DFT results

| compound | symmetry | system | theory | remark | result |
|---|---|---|---|---|---|
| nitrided SiO2/4H-SiC (polar faces) | - | Si atom (bonded to 1 H at 1.71 Å and 3 C at 1.83 to 1.85 Å; bonded to the added H; 0.9 Å into the 4H-SiC from the interface at the Si face (0001) of 4H-SiC) at an O vacancy with added H (charge +1; 0.8 Å into the amorphous SiO2 from the interface at the Si face (0001) of 4H-SiC) in a stack | PBEsol ΔSCF on HSE06 geometries | atoms' shifts narrowly missed their lab check; one small model of the interface; a lower structure may be missing; the frozen core made Si's shifts 12% too large in test molecules | core-level Si 2p binding-energy shift (relative to the same atom without the defect) 0.74 eV; initial-state part of the Si 2p shift (relative to the same atom without the defect) 1.04 eV; final-state (screening) part of the Si 2p shift (relative to the same atom without the defect) -0.30 eV |
| Sc(Me-amd)Cp2 adsorbed on Al/Sc-terminated Al3Sc(111) precovered with 2.0 Me-amd per nm² | - | 2.03 nm² cell, Me-amd: N,N'-dimethylacetamidinate | r2SCAN+rVV10//rev-vdW-DF2 | the same calculation in rev-vdW-DF2 missed its lab check on clean surfaces; it binds differently on the clean surface | change in adsorption energy from the clean surface (positive if weaker) 0.39 eV |
| α-cristobalite SiO2(101) at a single-silanol coverage of 4.9 groups/nm² | - | etch step (*O)SiF2(CH3) + HCl(g) → *OH + SiClF2(CH3)(g) (HCl breaking the last Si-O back bond), simulation box with 1.63 nm² in-plane area | RPBE//r2SCAN+rVV10 | r2SCAN+rVV10 missed its lab check on barriers | activation barrier (from the adsorbed state) 1.35 eV; transition-state energy (relative to the separated reactants) 1.33 eV; reverse barrier (from the adsorbed products) 1.10 eV; overall barrier (largest rise from any state to a later one, desorption included) 1.35 eV |
| tetragonal CuAl2 | I4/mcm, no. 140 | freestanding (110) thin film (t = 3.11 nm), 29-atomic-layer slab with two Al-terminated surfaces, each cleaved 1.35 Å above the underlying Al layer, top side carrying an ordered H adlayer of 4.9 × 10¹⁴ atoms/cm² | RPBE on rescaled r2SCAN geometries | - | density of states at the Fermi level (per atom of the conductor) 0.334 states/(eV atom) |
| added nitrogen atom in amorphous Ta50N32O18 | - | single-cell result, most stable binding site, local environment Ta 2.12, 2.16, 2.17, 2.23, 2.35 Å, without zero-point energy | RPBE on rescaled r2SCAN geometries | not checked against measurements; a most stable site has a host atom moved to another place, and a lower one may have been missed; a learned potential made the glass | solution energy at the most stable site (per atom, from N2 gas) -1.60 eV |
| orthorhombic Mo2C | Pbcn, no. 60 | substitutional Os impurity at the Mo site (OsMo), chemical potentials bounded by the elemental phases or spontaneous vacancy formation, competing compounds not considered | r²SCAN | not checked against measurements | solution energy (Mo-rich, Os from bulk Os) 1.17 eV; solution energy (C-rich, Os from bulk Os) 0.92 eV |
| O vacancy decorated with NH near the interface of amorphous SiO2 on amorphous InGaZnO4 | - | a-SiO2 side of interface 1, d = 0.3 Å | HSE06 | one site in one model; the passivant doesn't stay bonded at the defect; includes a wider rearrangement of the stack; this method missed its lab check | transition level above valence band of amorphous InGaZnO4 (+3/+2) 1.28 eV; transition level above valence band of amorphous InGaZnO4 (+2/0) 1.76 eV |
| O on N's site with added H near the interface of Si3N4 on the polar faces of Al0.25Ga0.75N | - | interface 1: metal-face Al0.25Ga0.75N(0001)/Si3N4, 4.1 Å into Al0.25Ga0.75N | HSE06 | one site in one model; the passivant doesn't stay bonded at the defect | net spin moment (charge state 0) 0.00 μB |
| Nb3Al | Pm-3n | free-standing 0.83 nm diameter [100] nanowire, 16 atoms per repeat, as Al4Nb12 | r²SCAN | magnetic here, unlike the bulk, perhaps spuriously; another spin state competes; another spin state is nearly tied, and may conduct very differently | largest atomic magnetic moment 0.41 μB; lowest atomic magnetic moment (negative if opposed to the largest) -0.28 μB; net sum of the atomic magnetic moments (per 16-atom cell) 0.09 μB |
| amorphous In-Zn-O with In:Zn = 5:1 | - | O atom (bonded to 4 In; 2.78 Å from the defect) at an O vacancy holding two H (charge +2; as one H on metal and a hydroxyl; the missing O was bonded to 3 In; nearest metals In at 2.0 Å, In at 2.1 Å, In at 2.3 Å, Zn at 3.4 Å and In at 3.6 Å) | r²SCAN | such values missed their lab check; a learned potential made the glass | quadrupole coupling C_Q of ¹⁷O -2.57 MHz; field-gradient asymmetry η 0.39 |
| bixbyite In2O3 | Ia-3 | N on O's site next to Zr on In's site, in its lowest form at each charge | DD-r2SCAN | the pair may not be bound; not checked against measurements | relaxation volume (charge +2, Fermi level at the valence band top) 4.4 Å³; relaxation volume (charge +2, Fermi level at the conduction band bottom) 15.8 Å³; slope of the formation energy with tensile biaxial strain in the (001) plane (charge +2, Fermi level at the valence band top, minimum over orientations) -115 meV/%; slope of the formation energy with tensile biaxial strain in the (001) plane (charge +2, Fermi level at the valence band top, maximum over orientations) 37 meV/%; slope of the formation energy with tensile strain under uniaxial stress along [110] (charge +2, Fermi level at the valence band top, minimum over orientations) -50 meV/%; slope of the formation energy with tensile strain under uniaxial stress along [110] (charge +2, Fermi level at the valence band top, maximum over orientations) 39 meV/% |
| clean GaSb(110) | - | reaction PH2C(CH3)3(g) → PHC(CH3)3* + H* (dissociative adsorption; PHC(CH3)3 goes to the Ga atom and H to the Sb atom) at two bonded surface atoms (bare Ga and bare Sb), 1.58 nm² cell | ωB97M-V//r2SCAN+rVV10 | r2SCAN+rVV10 missed its lab check on barriers | activation barrier (from the adsorbed state) 1.84 eV; transition-state energy (relative to the separated reactants) 0.63 eV; reverse barrier 0.96 eV |
| beta-Ga2O3 | C2/m | C on O's site next to C on O's site, charge +1, spin 1/2, on the O site with 3 Ga at a mean 1.91 Å and the O site with 3 Ga at a mean 1.91 Å, about Ci symmetry, nucleus: O with 3 Ga at 1.83 to 1.92 Å, 2.9 Å from the atom with the most spin, mean of 2 alike | HSE06 | - | isotropic ¹⁷O hyperfine coupling a -7.04 MHz; axial ¹⁷O hyperfine coupling b (A∥ = a + 2b) -2.20 MHz; quadrupole coupling eQVzz/h of ¹⁷O 6.54 MHz; field-gradient asymmetry η 0.10; net spin on the atom (in its Voronoi cell) 0.011 electrons; net s spin on the atom (in its PAW sphere) 0.001 electrons |
| Al0.67Sc0.33N in the NaCl (B1) structure containing 4.17% zinc and 4.17% hafnium on the metal sites | - | σ = 0, single SQS configuration, Al28Sc16Hf2Zn2N48 | LDA | not checked against measurements | lattice constant a 4.210 Å |
| amorphous oxide with a metal composition of In:Ga:Zn = 1:1:4 | - | O atom (neighbours Ga at 1.83 Å (which has 4 O), Zn at 1.92 Å (4 O), In at 2.09 Å (6 O)), quenched, defect-free, sample ID 6 | r²SCAN | not checked against measurements; a learned potential made the glass | initial-state O 1s binding-energy shift (relative to its element's mean in the defect-free film) 0.34 eV |
| amorphous In-Ga-Zn oxide (In:Ga:Zn = 1:3:6) | - | Zn atom (neighbours O at 1.83 and 1.87 Å; nearest metal Ga at 2.62 Å; 2.04 Å from the defect) at an O vacancy holding one H (charge 0; as H on metal; the missing O was bonded to 2 Ga and 2 Zn; nearest metals Zn at 2.0 Å, Zn at 2.1 Å, Ga at 2.1 Å, Ga at 2.3 Å and Zn at 3.1 Å) | LAK on r2SCAN geometries | a learned potential made the glass; this form is never the stable one in HSE06 | net s spin on the atom (in its PAW sphere) 0.039 electrons; net p spin on the atom (in its PAW sphere) 0.063 electrons; net d spin on the atom (in its PAW sphere) 0.024 electrons |
| 4H-SiC | - | Si-on-C antisite defect next to a C-on-Si antisite defect (SiC–CSi), 4H polytype, charge +1, Cs symmetry, local vibrational mode: the 5th highest of 5, mostly of atoms other than the defect's C and Si, in a phonon gap | r²SCAN | its lab check passed, but had no case like this | harmonic wavenumber 685 cm-1; harmonic wavenumber (³⁰Si in place of ²⁸Si at the defect's Si) 684 cm-1 |
| a 6-atom Nb cluster on bare TaC(100) | - | lowest form found, unreacted with the surface | RPBE | the same calculation in r2SCAN+rVV10 missed its lab check; the program warned about an electronic state | binding energy per atom against isolated adatoms (positive if bound) 1.57 eV; energy to detach one atom as an isolated adatom 2.19 eV; energy per atom relative to the bulk metal 0.85 eV; binding energy per atom against free atoms (positive if bound) 5.53 eV; energy to split into adsorbed clusters of 4 and 2 atoms 1.39 eV; energy to split into adsorbed clusters of 3 and 3 atoms 3.06 eV |
| orthorhombic HfSi2 | Cmcm, no. 63 | freestanding (110) thin film (t = 1.89 nm), 32-layer slab, Si-terminated on both sides, outermost Si–Si interlayer spacing 0.38 Å before relaxation, transport along [1-10] at 300 K | PBEsol on rescaled r2SCAN geometries | not checked against measurements | ballistic conductance per width (Fermi level shifted by -0.2 eV) 3.68 G₀/nm; ballistic conductance per width (Fermi level shifted by -0.1 eV) 4.52 G₀/nm; ballistic conductance per width (Fermi level shifted by +0.1 eV) 4.44 G₀/nm; ballistic conductance per width (Fermi level shifted by +0.2 eV) 3.98 G₀/nm |
| orthorhombic Hf0.5Zr0.5O2 film between (001)-oriented tungsten electrodes, with 6.0 extra oxygen atoms per square nanometer | - | W atom (bonded to 1 H at 1.87 Å, 2 O at 2.03 to 2.08 Å and 6 W at 2.72 to 3.27 Å; bonded to the added H; in the electrode's outer plane that the polarization points away from) at interstitial H (0.9 Å outside the electrode's outer plane that the polarization points away from) in a stack | PBEsol ΔSCF on r2SCAN geometries | atoms' shifts narrowly missed their lab check; one small model of the interface; the stack has a lower, rebuilt form | core-level W 4f binding-energy shift (relative to the same atom without the defect) 0.15 eV; initial-state part of the W 4f shift (relative to the same atom without the defect) 0.13 eV; final-state (screening) part of the W 4f shift (relative to the same atom without the defect) 0.02 eV |
| rearranged form of amorphous Al2O3 with F | - | one impact of a neutral 35 eV Ar atom, incident along the normal, aimed at a point 0.1 Å from the highest Al atom, on a line that passes 0.84 Å from F 1.3 Å above the top and 0.10 Å from Al at the top, slab at 0 K | r2SCAN+rVV10 on r2SCAN geometries | not checked against measurements; one trajectory, not a mean; a learned potential made the glass | lasting energy change (of the relaxed slab and whatever left it, at rest, over the untouched slab and the free projectile) 1.36 eV |
| amorphous Ga-Zn-O with Ga:Zn = 5:1 | - | O atom (bonded to 3 Ga and 1 Zn; 3.53 Å from the defect) at an O vacancy (charge +2; the missing O was bonded to 2 Ga and 2 Zn; nearest metals Ga at 2.2 Å, Ga at 2.4 Å, Zn at 2.5 Å, Zn at 2.8 Å and Ga at 3.4 Å) | r²SCAN | such values missed their lab check; a learned potential made the glass | quadrupole coupling C_Q of ¹⁷O 2.34 MHz; field-gradient asymmetry η 0.22 |
| triclinic ordered GeSe0.75S0.25 | P-1, no. 2 | substitutional Mo impurity at the Ge site (MoGe), ordered alloy, Wyckoff position 2i with 1 S and 2 Se neighbors at an average distance of 2.53 Å | r2SCAN+rVV10 with HSE06 band edges | - | highest stable charge 1 e |
| rhenium adatom on rhodium (100) | - | - | RPBE | the same calculation in r2SCAN+rVV10 missed its lab check on barriers; the adatom is metastable, as it's lower once it enters or rearranges the surface | hopping diffusion barrier in the easiest direction 1.519 eV; barrier for exchange with a surface atom 0.469 eV |